DFT results

| Crystal | Symmetry | Case | Method | Remark | Result |
|---|---|---|---|---|---|
| Sr2Ni2GeSi | #99 | - | hybrid DFT (HSE06) | - | N(E) within ~0.2 eV of E_F 0.461 states/eV per atom |
| Y2BiO2 | #139 | 5 GPa | hybrid DFT (HSE06) | - | N(E) within ~0.2 eV of E_F 0.098 states/eV per atom |
| Hf3Ge2 | #127 | [001]–[110] shear strain: +4.5% | MS1 | - | N(E) within ~0.2 eV of E_F 0.699 states/eV per atom |
| Ca2Ag5Al2 | #123 | - | optPBE-vdW | doubtful | N(E) within ~0.2 eV of E_F 0.487 states/eV per atom |
| Y2RuPt3Si4 | #115 | - | r2SCAN+rVV10 | - | N(E) within ~0.2 eV of E_F 0.284 states/eV per atom |
| Sr5Ba | #123 | - | WC | - | N(E) within ~0.2 eV of E_F 1.173 states/eV per atom |
| TiFe3Al2 | P4/mmm | - | AM05 | - | N(E) within ~0.2 eV of E_F 0.999 states/eV per atom; degree of spin polarisation around E_F -53.89 %; maximum local spin moment 0.929 μB |
| Mg2Pd2Ga3 | C2/m | - | DFT-PBEsol | - | N(E) within ~0.2 eV of E_F 0.285 states/eV per atom |
| Ag3Cd | #221 | cell parameters taken from Ag3In | optPBE-vdW | - | N(E) within ~0.2 eV of E_F 0.294 states/eV per atom; modulus of rigidity (Hill average) 20.82 GPa; isotropic Young's modulus in the Voigt–Reuss–Hill (VRH) scheme 56.71 GPa; elastic modulus C11 83.39 GPa; elastic modulus C12 60.96 GPa; elastic modulus C44 31.47 GPa |
| Hf3SSeTe4 | #156 | 4 GPa | DFT (r2SCAN) | - | N(E) within ~0.2 eV of E_F 0.192 states/eV per atom |
| PdAuIn | #107 | uniaxial strain ε = -1.5% along [001] | DFT-PBEsol | - | N(E) within ~0.2 eV of E_F 0.356 states/eV per atom; average Fermi velocity 10.41 10⁵ m/s; strain-induced change in total energy 0.183 meV per atom; uniaxial normal stress (compression negative) -0.557 GPa |
| A15 V3Ge | #223 | [110]–[001] shear strain: +1.8% | hybrid DFT (HSE06) | - | N(E) within ~0.2 eV of E_F 0.956 states/eV per atom; strain-induced change in total energy -0.261 meV per atom; shear component of the stress tensor 0.553 GPa |
| UFe2P2 | P4/nmm | +1.5% biaxial strain in the (001) plane | PBEsol+SOC | - | N(E) within ~0.2 eV of E_F 1.293 states/eV per atom; maximum local spin moment 0.108 μB; magnitude of the largest atomic orbital magnetic moment 0.142 μB |
| SnSe | P63/mmc | - | r2SCAN-L | - | N(E) within ~0.2 eV of E_F 0.147 states/eV per atom |
| SrHg3Ga | #107 | - | r2SCAN+D3(BJ) | - | N(E) within ~0.2 eV of E_F 0.425 states/eV per atom |
| Cu3SbTe4 | #215 | - | WC | - | N(E) within ~0.2 eV of E_F 0.426 states/eV per atom |